DFT results

| Formula | Symmetry | Method | Result |
|---|---|---|---|
| PbPtF6 | R-3m | r2SCAN+rVV10 | magnetic moment 0.0 μB per atom |
| HgMo3Te2Se4 | P-6m2 | r2SCAN, of the electrons alone, at long wavelengths | birefringence 1.310; refractive index 3.738 |
| Re3BeAlSi4 | P1 | r2SCAN meta-GGA | magnetic moment 0.0 μB per atom |
| Na2PdH2 | I4/mmm | r2SCAN meta-GGA | volume 14 Å³ per atom |